DFT results

| crystal | symmetry | system | method | remark | result |
|---|---|---|---|---|---|
| 4H-SiC | P63mc | Ge on Si's site next to a vacancy of C, on the hexagonal site of Si and the quasi-cubic site of C, net spin 0 μB at charge 0 and 1 μB at charge -1, in a metastable form at charge -1 | HISS | from an extrapolated curve; such barriers missed their lab check, and real ones can be far lower | ΔE<sub>b</sub> for electron capture, q = 0 (classical, from potential energy curves along the configuration coordinate) 0.00 eV |
| amorphous In-Zn oxide (In:Zn = 1:1) | - | O atom (bonded to 2 In and 3 Zn at 2.14 to 2.35 Å), defect-free, quenched sample 5 | r²SCAN with semicore states | such values missed their lab check; a learned potential made the glass | electric quadrupole coupling constant C_Q of the O-17 nucleus 1.78 MHz |